When LaCu2Ge2 (I4/mmm) is calculated with PBEsol, the DOS within ~0.4 eV of EF is 0.266 states/eV per atom. We ran PBEsol on a neutral vacant silicon site (site 4 of 4) in ordered TiSi0.625Ge0.375 (P2/m) (supercell of 32 atoms) and found that its DOS within ~0.4 eV of EF is 0.659 states/eV per atom. When a lead atom occupying a hafnium lattice site in HfTiN (Cmmm) (Pb doping level: 25%) is calculated with PBEsol, the DOS within ~0.4 eV of EF is 0.548 states/eV per atom. We ran PBE on LaIn3 (Pm-3m) and found that its DOS within ~0.4 eV of EF is 0.509 states/eV per atom. When HfTi3N4 (Pm-3m) is calculated with LDA, the DOS within ~0.4 eV of EF is 0.406 states/eV per atom. We ran PBEsol on Cd3S2Se (P-3m1) (remark: doubtful: the average over energy may be far from the value at the Fermi level itself, and can even change the other way) and found that its DOS within ~0.4 eV of EF is 0.204 states/eV per atom. When ZrMoS4 (Pmma) is calculated with r2SCAN+rVV10, the DOS within ~0.4 eV of EF is 0.498 states/eV per atom. When a gallium atom occupying a zinc lattice site in ZnSiSb2 (R3m) (1 of 7 replaced) is calculated with r2SCAN+SOC, the DOS within ~0.4 eV of EF is 0.199 states/eV per atom. We ran r²SCAN on AuCuIn4 (I422) and found that its DOS within ~0.4 eV of EF is 0.329 states/eV per atom. When VSi5C6 (P-4m2) is calculated with LDA, the DOS within ~0.4 eV of EF is 0.203 states/eV per atom. We ran PW91 on MgHf2N3I (P4/mmm) and found that its DOS within ~0.4 eV of EF is 0.210 states/eV per atom. When a phosphorus atom occupying a sulfur lattice site in Al2CS (R3m) (P doping level: 25%) is calculated with PBEsol, the DOS within ~0.4 eV of EF is 0.197 states/eV per atom. We ran LDA on TaWS4 (Cm) and found that its DOS within ~0.4 eV of EF is 0.328 states/eV per atom. When a gallium atom occupying a germanium lattice site in GePbCSn (R3m) (Ga doping level: 25%) is calculated with rev-vdW-DF2, the DOS within ~0.4 eV of EF is 0.245 states/eV per atom. When neutral hydrogen in an interstitial position in TaWMoSi6 (Cm) (supercell of 27 atoms) is calculated with SCAN, the DOS within ~0.4 eV of EF is 0.183 states/eV per atom. When TiTaO4 (I-4m2) is calculated with PBE (remark: doubtful), the DOS within ~0.4 eV of EF is 0.508 states/eV per atom and the spin polarization near EF is 75.37 %. We ran PW91 on an aluminum atom occupying a boron lattice site (next to 2 B, 2 Co, 3 Fe and 2 Ni) in Fe2CoNiB4 (Pm) (Al doping level: 12.5%) and found that its DOS within ~0.4 eV of EF is 0.527 states/eV per atom, its spin polarization near EF is -37.50 %, its total spin magnetic moment of the cell is 1.959 μB and its largest single-site spin moment (m_max) is 0.912 μB. We ran PBE on a neutral vacant tellurium site (site 1 of 2) in In2GaTe3 (Immm) (supercell of 30 atoms) and found that its DOS within ~0.4 eV of EF is 0.452 states/eV per atom. When a molybdenum atom occupying a titanium lattice site in ordered Hf0.25Zr0.5Ti0.25Si (Pm) (1 of 4 replaced) is calculated with r²SCAN, the DOS within ~0.4 eV of EF is 0.344 states/eV per atom. When a chlorine atom occupying a nitrogen lattice site (next to 6 Ti) in Ti3CrN4 (Pm-3m) (Cl doping level: 25%) is calculated with PBEsol, the DOS within ~0.4 eV of EF is 0.551 states/eV per atom, the spin polarization near EF is 9.22 %, the total spin magnetic moment of the cell is 3.017 μB and the largest single-site spin moment (m_max) is 2.469 μB. When a neutral vacant selenium site (site 1 of 3) in TiPt2Se6 (P-3m1) (supercell of 36 atoms) is calculated with rev-vdW-DF2, the DOS within ~0.4 eV of EF is 0.336 states/eV per atom. We ran PBE on a neutral vacant niobium site in Nb3CN2 (R32) (supercell of 24 atoms) (remark: doubtful: the average over energy may be far from the value at the Fermi level itself, and can even change the other way) and found that its DOS within ~0.4 eV of EF is 0.393 states/eV per atom. We ran LDA on neutral nitrogen in an interstitial position in TiSi (Cmmm) (supercell of 32 atoms) and found that its DOS within ~0.4 eV of EF is 0.598 states/eV per atom. When ordered Zr0.25Ti0.75N (C2/m) is calculated with optB88-vdW, the DOS within ~0.4 eV of EF is 0.414 states/eV per atom.